Simulation summary

compound; symmetry; system; functional; remark; relative change in volume ΔV/V0 [%]
Pd₂Ti; I4/mmm, #139; at 15 GPa; r²SCAN; -; -6.865
PtAgF6; R-3; at 12 GPa; r²SCAN; -; -15.72
N; P2₁, #4; at 4 GPa; r2SCAN+D3(BJ); -; -26.86
B₂C₈HgN₈; P3̄m1, #164; at 1.5 GPa; HSE06+D3; -; -6.570
AuCaGa₆; P4/mmm, #123; at 10 GPa; r²SCAN; -; -10.83
Pb₅Se₂Sn₂Te₅; R3m, #160; at 3 GPa; r²SCAN; -; -5.658
C₂Ge₅Si₆Sn; R3m, #160; at 4.5 GPa; r²SCAN; -; -4.263
CCoHo; P4₂/mmc, #131; at 2.5 GPa; GGA-PBEsol; -; -1.822
Mo2Re2S7Se; P3m1; at 2 GPa; r2SCAN+D3(BJ); -; -3.598
Pd9Ni2Au; P4/mmm; at 12 GPa; GGA-PBEsol; -; -5.065
C6F15P; R-3; at 3 GPa; HSE06+D3; -; -13.93
Cd₂Se₃Te₂Zn₃; R3m, #160; at 2 GPa; HSE; -; -3.614
Pb2Cd3SeTe4; I4mm; at 4.5 GPa; r²SCAN; -; -7.655
Ga₃SSe₂; P3m1, #156; at 4 GPa; HSE06+D3; -; -10.97
CsH₈Pd₂Rb₃; P4̄, #81; at 4 GPa; HSE; -; -18.29
C₃HfNb₂W; R3m, #160; at 3 GPa; r²SCAN; -; -1.070
ZrTaSe2Te2; P-3m1; at 0.5 GPa; r2SCAN+D3(BJ); -; -1.497
Cd₃Te₈Zn₅; R3m, #160; at 4.5 GPa; r²SCAN; -; -7.903
CH₇Ga₃O; P1̄, #2; at 1.5 GPa; rVV10; -; -12.62
CoRu₄Zr₅; P4/mmm, #123; at 9 GPa; r²SCAN; -; -4.335
W2Co3Ag3; Amm2; at 7.5 GPa; r²SCAN; -; -4.310
Co₁₅FeNi₄; P4/mmm, #123; at 5 GPa; r²SCAN; -; -2.541
Al₅AsGa₂P₆; R3m, #160; at 1 GPa; HSE; -; -1.106
C₂Si₃Sn; P3m1, #156; at 4 GPa; r²SCAN; -; -2.880
Al₄As₄InSb; I4̄m2, #119; at 4 GPa; r²SCAN; -; -5.140
L10 RhV; -; at 6 GPa; r²SCAN; -; -2.239
C₁₂H₁₄Ru; P2₁2₁2₁, #19; at 1.5 GPa; r2SCAN+D3(BJ); doubtful: two programs disagree under rVV10; -8.349
Cr₇V; I4/mmm, #139; at 6 GPa; r²SCAN; -; -2.128
Cd₃S₄Se₄Zn₅; P3m1, #156; at 2 GPa; HSE; -; -3.029
S; P2₁/c, #14; at 2 GPa; r2SCAN+D3(BJ); -; -10.75
stannite Ag₂S₄SnZn; -; at 6 GPa; HSE; -; -8.093
Re₂S₄Se₂Ti; P3m1, #156; at 1 GPa; r2SCAN+D3(BJ); -; -2.287